Computed values

Mn₆N [C2/m] / r²SCAN / logarithmic volume derivative of the magnetic moment 0.71 / bulk modulus of elasticity 85.5 GPa
Cu₂F₃ [Imm2] / r²SCAN / elastic tensor component C11 104 GPa / elastic tensor component C12 21.2 GPa / elastic tensor component C13 16.0 GPa / elastic tensor component C22 45.1 GPa / elastic tensor component C23 35.1 GPa / elastic tensor component C33 57.8 GPa
Fe₂CoSi [Pmmm] / r²SCAN / wavelength of the dip in R(λ) 490 nm / reflectivity at the dip 49 %
MnN₂F₂ [C2/m] / r²SCAN+rVV10 / electron effective mass parallel to the layers 2.0 m_0 / electron DOS effective mass 5.2 m_0 / effective DOS N_c (T = 300 K) 2.9e+20 cm^-3 / ΔE to next CB (same spin) 0.74 eV / energy of the opposite-spin conduction band minimum above the CBM 0.01 eV / hole effective mass 4.6 m_0
BaCa₂Ga [Cmcm] / r²SCAN / Ba 5p orbital occupancy per atom 6.0 / centroid of the occupied Ba 5p PDOS (E_F = 0) -14.36 eV / Ga 4s orbital occupancy per atom 1.7 / centroid of the occupied Ga 4s PDOS (E_F = 0) -5.56 eV / Ga 4p orbital occupancy per atom 3.8 / centroid of the occupied Ga 4p PDOS (E_F = 0) -0.84 eV
Ba₂Cu₂TeSeF₂ [P4mm] / r²SCAN / in-plane (ab) hole effective mass 0.57 m_0
SrAg₄Sb₂ [R3̄m] / r²SCAN / plasma frequency 2.28 eV / root-mean-square Fermi velocity 6.19 ×10⁵ m/s / interconnect figure of merit ρλ 62.5 ×10⁻¹⁶ Ω m² / minimum plasma frequency 2.08 eV / plasma frequency along the direction where it is highest 2.37 eV / resistivity scaling figure of merit ρλ for the best axis 59.0 ×10⁻¹⁶ Ω m²
Cu₅Mn₂(PO₄)₄(OH)₂ [P1̄] / r²SCAN+U / principal EFG component V_zz at the Mn site -1.49 ×10²¹ V/m² / EFG asymmetry (Mn) 0.52 / Mn NQCC (absolute value) 11.9 MHz / highest Mn NQR frequency 3.41 MHz / principal EFG component V_zz at the H site 3.81 ×10²¹ V/m² / EFG asymmetry (H) 0.03